When the lead iron bismuth oxide Pb2FeBiO6 (space group No. 225) (at 5 GPa) is calculated with DFT-PBE (remark: not the ground state), the density of states within about 0.2 eV of the Fermi level is 0.202 states/eV per atom, the spin polarisation near the Fermi level is -79.13 % and the largest spin moment on one atom is 2.505 μB.